First-principles data

r²SCAN run on Ta6Nb5Al (Immm, orthorhombic) finished: plasma frequency = 3.17 eV, rms Fermi velocity = 2.47 ×10⁵ m/s, resistivity times mean free path = 13.5 ×10⁻¹⁶ Ω m², lowest plasma frequency = 2.66 eV, highest plasma frequency = 3.52 eV, resistivity times mean free path along best axis = 11.7 ×10⁻¹⁶ Ω m²
r²SCAN run on Mg3Pt2Ge3 (Cmcm, orthorhombic) finished: plasma frequency = 4.79 eV, rms Fermi velocity = 7.39 ×10⁵ m/s, resistivity times mean free path = 16.6 ×10⁻¹⁶ Ω m², lowest plasma frequency = 3.95 eV, highest plasma frequency = 5.41 eV, resistivity times mean free path along best axis = 13.0 ×10⁻¹⁶ Ω m²
r²SCAN run on HfFeB2 (Pnma, orthorhombic) finished: plasma frequency = 2.62 eV, rms Fermi velocity = 3.04 ×10⁵ m/s, resistivity times mean free path = 23.9 ×10⁻¹⁶ Ω m², lowest plasma frequency = 2.53 eV, highest plasma frequency = 2.72 eV, resistivity times mean free path along best axis = 23.3 ×10⁻¹⁶ Ω m²
r²SCAN run on Ta2NbRh (Fm-3m) finished: plasma frequency = 3.88 eV, rms Fermi velocity = 4.40 ×10⁵ m/s, resistivity times mean free path = 16.1 ×10⁻¹⁶ Ω m²
r²SCAN run on Ni2Ru2Rh (C2/m, monoclinic) finished: plasma frequency = 4.74 eV, rms Fermi velocity = 3.18 ×10⁵ m/s, resistivity times mean free path = 7.68 ×10⁻¹⁶ Ω m², lowest plasma frequency = 3.90 eV, highest plasma frequency = 5.23 eV, resistivity times mean free path along best axis = 6.59 ×10⁻¹⁶ Ω m²
r²SCAN run on RuAu2Zn5 (I4/mmm, tetragonal) finished: plasma frequency = 5.02 eV, rms Fermi velocity = 6.80 ×10⁵ m/s, resistivity times mean free path = 14.7 ×10⁻¹⁶ Ω m², lowest plasma frequency = 3.52 eV, highest plasma frequency = 5.63 eV, resistivity times mean free path along best axis = 11.7 ×10⁻¹⁶ Ω m²
r²SCAN run on MoPt3 (Pmmn, orthorhombic) finished: plasma frequency = 3.88 eV, rms Fermi velocity = 3.54 ×10⁵ m/s, resistivity times mean free path = 12.8 ×10⁻¹⁶ Ω m², lowest plasma frequency = 2.02 eV, highest plasma frequency = 5.61 eV, resistivity times mean free path along best axis = 6.22 ×10⁻¹⁶ Ω m²
r²SCAN run on Y5TaN6 (C2/m, monoclinic) finished: plasma frequency = 4.64 eV, rms Fermi velocity = 7.77 ×10⁵ m/s, resistivity times mean free path = 18.1 ×10⁻¹⁶ Ω m², lowest plasma frequency = 4.44 eV, highest plasma frequency = 4.78 eV, resistivity times mean free path along best axis = 17.3 ×10⁻¹⁶ Ω m²
r²SCAN run on Y2PdPt3Ge4 (P-4m2) finished: plasma frequency = 4.66 eV, rms Fermi velocity = 5.53 ×10⁵ m/s, resistivity times mean free path = 13.3 ×10⁻¹⁶ Ω m², lowest plasma frequency = 3.13 eV, highest plasma frequency = 5.27 eV, resistivity times mean free path along best axis = 10.6 ×10⁻¹⁶ Ω m²
r²SCAN run on La11Ag4Al9 (Cmmm, orthorhombic) finished: plasma frequency = 2.22 eV, rms Fermi velocity = 3.00 ×10⁵ m/s, resistivity times mean free path = 32.1 ×10⁻¹⁶ Ω m², lowest plasma frequency = 1.63 eV, highest plasma frequency = 2.99 eV, resistivity times mean free path along best axis = 18.0 ×10⁻¹⁶ Ω m²
r2SCAN+rVV10 run on AgTe2S (Cm, monoclinic) finished: plasma frequency = 3.11 eV, rms Fermi velocity = 5.52 ×10⁵ m/s, resistivity times mean free path = 29.0 ×10⁻¹⁶ Ω m², lowest plasma frequency = 1.37 eV, highest plasma frequency = 4.06 eV, resistivity times mean free path along best axis = 17.2 ×10⁻¹⁶ Ω m²
r²SCAN run on Ag4Au4Sn (I4/mmm, tetragonal) finished: plasma frequency = 6.69 eV, rms Fermi velocity = 10.6 ×10⁵ m/s, resistivity times mean free path = 12.1 ×10⁻¹⁶ Ω m², lowest plasma frequency = 6.65 eV, highest plasma frequency = 6.76 eV, resistivity times mean free path along best axis = 11.0 ×10⁻¹⁶ Ω m²